Computed values

Within HSE06-D3(BJ)//r2SCAN+rVV10, the reaction Ga* + 3 F* + 2 HBr(g) → Ga vacancy + GaFBr2(g) + 2 HF(g) at a top Ga atom (originally bonded to 3 F and 2 O) on F-terminated β-Ga$_{2}$O$_{3}$(010) (11.6 F/nm²) (1.37 nm² cell) (remark: r2SCAN+rVV10 missed its lab check on which materials etch; the surface is metastable, as it has a lower form) is found to have an overall reaction energy per atom removed of 3.12 eV. Within r2SCAN+rVV10, the reaction Al* + 3 F* + 2 Hacac(g) → Al vacancy + AlF(acac)2(g) + 2 HF(g) at a top Al atom (originally bonded to 5 F) on fivefold-coordinated site on the α-AlF$_{3}$ (01$\bar{1}$2) surface (1.92 nm² cell) (remark: this method missed its lab check on which materials etch) is found to have an overall reaction energy per atom removed of 4.58 eV. Within r2SCAN+rVV10, the reaction Zn* + 2 F* + H(Me2amd)(g) → Zn vacancy + ZnF(Me2amd)(g) + HF(g) (Me2amd = N,N'-dimethylacetamidinate) at a top Zn atom (originally bonded to 5 F) on (110) facet of ZnF$_{2}$ (1.65 nm² cell) (remark: this method missed its lab check on which materials etch) is found to have an overall reaction energy per atom removed of 3.88 eV. Within HSE06-D3(BJ)//r2SCAN+rVV10, the etch reaction MgCl2(s) + Hacac(g) → MgCl(acac)(g) + HCl(g) of bulk MgCl2 in R-3m (remark: only r2SCAN+rVV10 has a lab check's verdict) is found to have an overall reaction energy per atom removed of 2.13 eV. Within HSE06-D3(BJ)//r2SCAN+rVV10, the reaction Hf* + 4 F* + 4 SiCl4(g) → Hf vacancy + HfCl4(g) + 4 SiFCl3(g) at a top Hf atom (originally bonded to 5 F and 1 O) on amorphous HfO$_{2}$ surface with an F coverage of 6.7 nm⁻² (1.19 nm² cell) (remark: r2SCAN+rVV10 missed its lab check on which materials etch; one patch of a glass that a learned potential made; the surface is metastable, as it has a lower form) is found to have an overall reaction energy per atom removed of 2.74 eV. The reaction Hf* + 4 CH3OH(g) → Hf vacancy holding 4 H + Hf(OCH3)4(g) at a top Hf atom (originally bonded to 6 O) on bare monoclinic HfO2(-111) (1.31 nm² cell) was studied in HSE06-D3(BJ)//r2SCAN+rVV10 (remark: r2SCAN+rVV10 missed its lab check on which materials etch), where its overall reaction energy per atom removed equals -0.40 eV. Within rev-vdW-DF2//r2SCAN+rVV10, the etch reaction ZnCl2(s) + 2 THF(g) → ZnCl2(THF)2(g) of crystalline ZnCl$_{2}$ in Pna21 (remark: only r2SCAN+rVV10 has a lab check's verdict) is found to have an overall reaction energy per atom removed of -0.07 eV. Within RPBE//r2SCAN+rVV10, the reaction Ti* + 4 F* + 3 CH4(g) → Ti vacancy + TiF(CH3)3(g) + 3 HF(g) at a top Ti atom (originally bonded to 4 O and 2 F) on fluorinated anatase TiO2(101), with 10.3 F per nm² (1.16 nm² cell) (remark: r2SCAN+rVV10 missed its lab check on which materials etch) is found to have an overall reaction energy per atom removed of 7.88 eV. Within rev-vdW-DF2//r2SCAN+rVV10, the etch reaction SnF4(s) + NH3(g) → SnF4(NH3)(g) of bulk SnF4 in I4/mmm (remark: only r2SCAN+rVV10 has a lab check's verdict) is found to have an overall reaction energy per atom removed of 0.26 eV. Within RPBE//r2SCAN+rVV10, the reaction Y* + 3 F* + H2(g) → Y vacancy + YHF2(g) + HF(g) at a top Y atom (originally bonded to 8 F) on (010) facet of YF$_{3}$ (1.66 nm² cell) (remark: r2SCAN+rVV10 missed its lab check on which materials etch) is found to have an overall reaction energy per atom removed of 5.79 eV. Within RPBE//r2SCAN+rVV10, the reaction La* + 3 F* + HI(g) → La vacancy + LaF2I(g) + HF(g) at a top La atom (originally bonded to 9 F) on (0001) facet of LaF$_{3}$ (1.33 nm² cell) (remark: r2SCAN+rVV10 missed its lab check on which materials etch) is found to have an overall reaction energy per atom removed of 3.10 eV. The etch reaction HfF4(s) + HNMe2(g) → HfF3(NMe2)(g) + HF(g) of crystalline HfF$_{4}$ in C2/c was studied in ωB97M-V//r2SCAN+rVV10 (remark: only r2SCAN+rVV10 has a lab check's verdict), where its overall reaction energy per atom removed equals 3.87 eV. The etch reaction HfF4(s) + 4 HCOOH(g) → Hf(HCOO)4(g) + 4 HF(g) of bulk HfF4 in C2/c was studied in ωB97M-V//r2SCAN+rVV10 (remark: only r2SCAN+rVV10 has a lab check's verdict), where its overall reaction energy per atom removed equals 3.25 eV. The etch reaction ScF3(s) + C2H6(g) → ScF2(C2H5)(g) + HF(g) of crystalline ScF$_{3}$ in Pm-3m was studied in rev-vdW-DF2//r2SCAN+rVV10 (remark: only r2SCAN+rVV10 has a lab check's verdict), where its overall reaction energy per atom removed equals 5.79 eV. Within rev-vdW-DF2//r2SCAN+rVV10, the reaction Ni* + 2 Cl* + HBr(g) → Ni vacancy + NiClBr(g) + HCl(g) at a top Ni atom (originally bonded to 5 Cl) on (10$\bar{1}$4) facet of NiCl$_{2}$ (1.44 nm² cell) (remark: r2SCAN+rVV10 missed its lab check on which materials etch) is found to have an overall reaction energy per atom removed of 2.59 eV. The reaction In* + 3 HCl(g) + pyridine(g) → In vacancy holding 3 H + InCl3(py)(g) (py = pyridine) at a top In atom (originally bonded to 5 O) on bare bixbyite In2O3(111) (1.78 nm² cell) was studied in rev-vdW-DF2//r2SCAN+rVV10 (remark: not checked against measurements; the last uptake includes an O atom's return to its site), where its overall reaction energy per atom removed equals -2.59 eV.